Simulation summary

| Compound | Symmetry | Method | Formation energy from the elements [eV atom⁻¹] |
|---|---|---|---|
| Zr6BSi2 | P-62m | MACE-MPA-0 (machine-learned potential) | -0.64 |